Simulation summary

Task: estimate the r²SCAN result for V3MnRh6 (P21/m, monoclinic).
Answer: formation energy -0.41 eV/atom

Q: What does r2SCAN+U give for Ba2La2CoTe2O12 (R-3, rhombohedral)?
A: The formation energy is -2.52 eV/atom.

Task: estimate the r2SCAN+U result for Mn3ReO6 (P1).
Answer: formation energy -1.93 eV/atom

Q: What does r2SCAN+rVV10 give for Cs4GaI5 (I4, tetragonal)?
A: The formation energy is -1.44 eV/atom.

Q: What does r²SCAN give for Ca2CoGa6 (P-3m1, trigonal)?
A: The formation energy is -0.36 eV/atom.

Q: What does r²SCAN give for Zr2Zn2Ga (P4/mbm, tetragonal)?
A: The formation energy is -0.41 eV/atom.

Task: estimate the r²SCAN result for EuYNi2Ge4 (Amm2, orthorhombic).
Answer: formation energy -0.70 eV/atom

Q: What does r²SCAN give for BaSrYBiO6 (F-43m)?
A: The formation energy is -2.62 eV/atom.

Task: estimate the r2SCAN+rVV10 result for RbHoGeS3 (P21/m, monoclinic).
Answer: formation energy -1.54 eV/atom

Task: estimate the r²SCAN result for CdO (P63/m, hexagonal).
Answer: formation energy -1.09 eV/atom
When CdO (monteponite, Fm-3m) is measured, the formation enthalpy is -258.2 kJ/mol.

Task: estimate the r²SCAN result for Ca2Cu2Au (C2/m).
Answer: formation energy -0.35 eV/atom

Q: What does r2SCAN+rVV10 give for C2H6NI2 (P-1, triclinic)?
A: The formation energy is -0.24 eV/atom.

Q: What does r²SCAN give for KAg2SnF8 (P2/m, monoclinic)?
A: The formation energy is -2.17 eV/atom.

Q: What does r²SCAN give for SmRu2B2 (Fddd)?
A: The formation energy is -0.61 eV/atom.

Q: What does r2SCAN+rVV10 give for C8H8N2 (P212121, orthorhombic)?
A: The formation energy is -0.02 eV/atom.

Task: estimate the r²SCAN result for Y6Co2Ge (Immm).
Answer: formation energy -0.27 eV/atom